DFT results

Crystal; Case; Functional; Remark; Result
elementary step *AlH(acac) → *AlH + *acac on the Al/Sc termination of Al₃Sc(111); acac: acetylacetonate; RPBE//rev-vdW-DF2; this method puts whole depositions too far uphill; ΔE of reaction with adsorbates at infinite separation 0.56 eV
bond scission of adsorbed SiCl₃CH₃ that gives SiCl₂CH₃* and Cl* on ruthenium (0001); -; harmonic transition-state theory on RPBE//rev-vdW-DF2; the reactant is unbound in this method, so this means little; "log10 kf(200 °C) in s⁻¹ 6.6; log10 kf(300 °C) in s⁻¹ 7.7; log10 kf(400 °C) in s⁻¹ 8.4"
amorphous In2O3; 108 O atoms, defect-free, quenched sample 4; LAK on r²SCAN geometries; "such values missed their lab check; a learned potential made the glass"; "¹⁷O C_Q magnitude averaged over all sites 2.73 MHz; average absolute nuclear quadrupole coupling constant (C_Q) of ¹⁷O for the 32 sites with 3-fold metal coordination 4.14 MHz; average absolute nuclear quadrupole coupling constant (C_Q) of ¹⁷O for the 75 sites with 4-fold metal coordination 2.14 MHz"
the gas-phase dissociative electron attachment e⁻ + AcOH → CH2C(O)OH⁻ + H; parent molecule: acetic acid; ωB97M-V//ωB97X-D3(BJ); not checked against measurements; thermochemical threshold at 0 K 2.43 eV
conversion of adsorbed CH₃C(CH₃)O and adsorbed oxygen into adsorbed CH₃C(CH₂)O and adsorbed OH on Cu(111); -; r²SCAN+rVV10//rev-vdW-DF2; "the same calculation in rev-vdW-DF2 missed its lab check; a lower minimum lies just before the saddle"; activation barrier with respect to the separately adsorbed reactants 0.03 eV
freestanding (001)-oriented monoclinic HfO₂ (P21/c) thin film with a thickness of 6 cation layers; H₂O coverage of 2 per 26 Å² on each side; r²SCAN+rVV10; not checked against measurements; "layer-averaged cation Bader charge (cation layer 1 from the surface, mean of top and bottom) 2.65 e; layer-averaged cation Bader charge (cation layer 2 from the surface, mean of top and bottom) 2.65 e; layer-averaged cation Bader charge (cation layer 3 from the surface, mean of top and bottom) 2.65 e"
gas-phase dissociation InMe2(SiMe3)⁻ → InMe(SiMe3) + CH3⁻; -; ωB97M-V//ωB97X-D3(BJ); not checked against measurements; ΔE of dissociation at 0 K 3.08 eV
gaseous ReF3⁺; quartet, cation of: rhenium trifluoride; ωB97X-D3(BJ); -; "harmonic wave number ν̃ of vibration 1 of 6 in order of increasing energy 151 cm^-1; harmonic wave number ν̃ of vibration 2 of 6 in order of increasing energy 184 cm^-1; harmonic wave number ν̃ of vibration 3 of 6 in order of increasing energy 189 cm^-1; harmonic wave number ν̃ of vibration 4 of 6 in order of increasing energy 807 cm^-1; harmonic wave number ν̃ of vibration 5 of 6 in order of increasing energy 808 cm^-1; harmonic wave number ν̃ of vibration 6 of 6 in order of increasing energy 808 cm^-1"
the product complex of the gas-phase reaction HN(CH3)2 + Si(OH)3(Si(OH)3) → SiH(OH)3 + Si(OH)3(N(CH3)2); "singlet; second reactant: a molecular model of an oxygen vacancy, which is an Si-Si bond; surface modeled: silica"; PW6B95-D3(BJ)//ωB97X-D3(BJ); not checked against measurements; ΔH_298 with respect to the isolated reactants -137.3 kJ/mol
gas-phase dissociation PH2(NEt2) → PH2 + NEt2; -; B2GP-PLYP-D3(BJ)//ωB97X-D3(BJ); not checked against measurements; bond strength (BDE, 0 K) 2.71 eV
S-covered Al(111) at a coverage of 10.9 S atoms/nm², starting from the clean surface; surface area of 0.83 nm² per cell; r²SCAN+rVV10; "a rebuilt layer, which a real surface needn't reach; from a provisional projection"; "mean ICOHP per S-Al bond, added S with 3 Al neighbors -4.85 eV; average S–Al ICOBI of added S atoms coordinated to 3 Al 0.71"
gas-phase reaction Al(CH3CH(CH2)CH3)2I → AlH(CH3CH(CH2)CH3)I + CH3C(CH2)CH3; -; RPBE//PBE0-D3(BJ); the same calculation in ωB97M-V missed its lab check; 298 K enthalpy of reaction 71.6 kJ/mol